Calculated properties

When SrIrPd2Al4 [R-3m] is calculated with r2SCAN meta-GGA, the interband ε2 (3 eV) is 7.2 and the interband ε2 (5 eV) is 7.8. We ran r2SCAN meta-GGA on tetragonal Sc2MgNi2 [P4/mbm] and found that its interband ε2 (0.5 eV) is 92, its interband ε2 (0.75 eV) is 59, its interband ε2 (1 eV) is 36, its interband ε2 (1.25 eV) is 29, its interband ε2 (1.5 eV) is 20 and its interband ε2 (2 eV) is 14. We ran r2SCAN+rVV10 on rhombohedral PtIrTe6 [R-3] and found that its interband ε2 (0.5 eV) is 45, its interband ε2 (0.75 eV) is 35, its interband ε2 (1 eV) is 36, its interband ε2 (1.25 eV) is 34, its interband ε2 (1.5 eV) is 29 and its interband ε2 (2 eV) is 29. We ran r2SCAN meta-GGA on tetragonal ScMgZr [P4/nmm] and found that its interband ε2 (3 eV) is 15 and its interband ε2 (5 eV) is 5.0. When Pd6BiSb [P4/mmm] is calculated with r2SCAN meta-GGA, the interband ε2 (0.5 eV) is 38, the interband ε2 (0.75 eV) is 23, the interband ε2 (1 eV) is 20, the interband ε2 (1.25 eV) is 20, the interband ε2 (1.5 eV) is 27 and the interband ε2 (2 eV) is 33. When Nb4SnC2S [P-6m2] is calculated with r2SCAN meta-GGA, the interband ε2 (3 eV) is 11 and the interband ε2 (5 eV) is 11. We ran r2SCAN meta-GGA on MgGa2Al [Pnma] and found that its interband ε2 (0.5 eV) is 125, its interband ε2 (0.75 eV) is 107, its interband ε2 (1 eV) is 95, its interband ε2 (1.25 eV) is 81, its interband ε2 (1.5 eV) is 61 and its interband ε2 (2 eV) is 39. When Sc2ZrTiN4 [P2/m] is calculated with r2SCAN meta-GGA, the interband ε2 (3 eV) is 2.9 and the interband ε2 (5 eV) is 6.6. When cubic CaIrAs [P2_13] is calculated with r2SCAN meta-GGA, the interband ε2 (3 eV) is 12 and the interband ε2 (5 eV) is 4.8. We ran r2SCAN meta-GGA on tetragonal NiIr2Ga3 [P4/mmm] and found that its interband ε2 (0.5 eV) is 41, its interband ε2 (0.75 eV) is 23, its interband ε2 (1 eV) is 42, its interband ε2 (1.25 eV) is 26, its interband ε2 (1.5 eV) is 22 and its interband ε2 (2 eV) is 15. When La2Ge3Si [Imm2] is calculated with r2SCAN meta-GGA, the interband ε2 (0.5 eV) is 80, the interband ε2 (0.75 eV) is 47, the interband ε2 (1 eV) is 38, the interband ε2 (1.25 eV) is 35, the interband ε2 (1.5 eV) is 28 and the interband ε2 (2 eV) is 18. When orthorhombic ZrNiAs [Pnma] is calculated with r2SCAN meta-GGA, the interband ε2 (3 eV) is 15 and the interband ε2 (5 eV) is 9.7. When tetragonal Sr2Au4Ge3Bi [P-4m2] is calculated with r2SCAN meta-GGA, the interband ε2 (3 eV) is 13 and the interband ε2 (5 eV) is 6.5. We ran r2SCAN meta-GGA on cubic NiZnSn [F-43m] and found that its interband ε2 (0.5 eV) is 21, its interband ε2 (0.75 eV) is 27, its interband ε2 (1 eV) is 9.6, its interband ε2 (1.25 eV) is 4.9, its interband ε2 (1.5 eV) is 3.9 and its interband ε2 (2 eV) is 9.0. When monoclinic As3Se4 [C2/m] is calculated with r2SCAN+rVV10, the interband ε2 (0.5 eV) is 15, the interband ε2 (0.75 eV) is 45, the interband ε2 (1 eV) is 55, the interband ε2 (1.25 eV) is 37, the interband ε2 (1.5 eV) is 34 and the interband ε2 (2 eV) is 34. We ran r2SCAN+rVV10 on monoclinic ZrSbS4 [C2/m] and found that its interband ε2 (3 eV) is 3.0 and its interband ε2 (5 eV) is 9.5. We ran r2SCAN meta-GGA on tetragonal LaMg2Ge2 [P4/mmm] and found that its interband ε2 (0.5 eV) is 32, its interband ε2 (0.75 eV) is 23, its interband ε2 (1 eV) is 16, its interband ε2 (1.25 eV) is 16, its interband ε2 (1.5 eV) is 17 and its interband ε2 (2 eV) is 24. We ran r2SCAN meta-GGA on tetragonal WMo9 [P4/mmm] and found that its interband ε2 (3 eV) is 25 and its interband ε2 (5 eV) is 22. When trigonal Mg2PtZn6 [P-3m1] is calculated with r2SCAN meta-GGA, the interband ε2 (0.5 eV) is 141, the interband ε2 (0.75 eV) is 88, the interband ε2 (1 eV) is 58, the interband ε2 (1.25 eV) is 38, the interband ε2 (1.5 eV) is 25 and the interband ε2 (2 eV) is 16. When monoclinic Cu2RhSeS2 [C2/m] is calculated with r2SCAN meta-GGA, the interband ε2 (3 eV) is 8.0 and the interband ε2 (5 eV) is 5.2. We ran r2SCAN+rVV10 on tetragonal Tl4As [P4/nbm] and found that its interband ε2 (3 eV) is 14 and its interband ε2 (5 eV) is 5.5. We ran r2SCAN meta-GGA on orthorhombic Ag3Al [Imm2] and found that its interband ε2 (3 eV) is 7.9 and its interband ε2 (5 eV) is 3.8. We ran r2SCAN meta-GGA on hexagonal URhAl [P-62m] and found that its interband ε2 (0.5 eV) is 64, its interband ε2 (0.75 eV) is 56, its interband ε2 (1 eV) is 45, its interband ε2 (1.25 eV) is 35, its interband ε2 (1.5 eV) is 30 and its interband ε2 (2 eV) is 25. We ran r2SCAN+rVV10 on rhombohedral La8Sb3Te4Se [R-3m] and found that its interband ε2 (0.5 eV) is 12, its interband ε2 (0.75 eV) is 3.1, its interband ε2 (1 eV) is 1.4, its interband ε2 (1.25 eV) is 1.1, its interband ε2 (1.5 eV) is 1.6 and its interband ε2 (2 eV) is 4.3.